Formula & Symmetry & Theory & ΔH_f [eV per atom] \\
\hline
FeAuO3 & C2/m & r2SCAN+U & -0.86 \\
KRuV2O8 & C2/m & DFT (r2SCAN) & -2.08 \\
As₂ScZr & I4₁/amd & DFT (r2SCAN) & -1.46 \\
CuP₂PuZn & P3m1 & DFT (r2SCAN) & -0.79 \\